Simulation summary

rhombohedral CsGeBr3 | LDA | hole effective mass mh* harmonically averaged over directions 0.061 m_0
Y2ZnO4 (space group R3m), -1.5% biaxial strain in the (11-20) plane | revPBE (remark: doubtful) | hole effective mass mh* harmonically averaged over directions 2.193 m_0
WMoS4 (space group C2/m), at 1.5 GPa | r2SCAN+rVV10 | hole effective mass mh* harmonically averaged over directions 0.604 m_0
Ca2ScNbO6 (space group P4/mmm) | r2SCAN (remark: doubtful) | hole effective mass mh* harmonically averaged over directions 1.383 m_0
TiSiC2 (space group P6_3mc), +2.25% shear strain between [1-100] and [0001] | PBEsol | hole effective mass mh* harmonically averaged over directions 0.572 m_0
HgZn5S4Se2 (space group Cm), +1% biaxial strain in the (001) plane | PBE | hole effective mass mh* harmonically averaged over directions 0.344 m_0 | strain energy Es 1.675 meV/atom | half-trace of the in-plane stress tensor (compression negative) 1.190 GPa
Sc3InN4 (space group C2/m), +2.25% biaxial strain in the (001) plane | PBE | hole effective mass mh* harmonically averaged over directions 0.560 m_0 | strain energy Es 12.76 meV/atom | half-trace of the in-plane stress tensor (compression negative) 7.380 GPa
Na2Ba2H3F3 (space group P-4m2), at 6 GPa | PBEsol | hole effective mass mh* harmonically averaged over directions 1.566 m_0
Y3AlO6 (space group Cm) | PBE (remark: doubtful) | hole effective mass mh* harmonically averaged over directions 1.367 m_0
β-Si3N4 (space group P6_3/m) | r2SCAN | hole effective mass mh* harmonically averaged over directions 1.027 m_0
Mg2Zn2S3Se (space group P3m1) | GLLB-SC | hole effective mass mh* harmonically averaged over directions 0.475 m_0
HfZrTi2O8 (space group Pm), +1.5% uniaxial strain along [010], other dimensions held | PBEsol | hole effective mass mh* harmonically averaged over directions 2.587 m_0 | strain energy Es 1.726 meV/atom | uniaxial stress (+ tensile, − compressive) 2.042 GPa
Mg2Zn3Se5 (space group R3m) | AM05 | hole effective mass mh* harmonically averaged over directions 0.344 m_0 | G_VRH 20.18 GPa | VRH Young's modulus 53.72 GPa | C11 81.27 GPa | C12 41.60 GPa
CdPtH6 (space group R-3m) | PBE+D3(BJ) | hole effective mass mh* harmonically averaged over directions 1.138 m_0
K2CuSb (space group Cmcm) | PBE | hole effective mass mh* harmonically averaged over directions 1.320 m_0
AlB5N6 (space group Amm2) | GFN1-xTB (tight binding) (remark: doubtful: it relaxed to a cell whose proportions differ from the given one's by over 8%) | hole effective mass mh* harmonically averaged over directions 1.802 m_0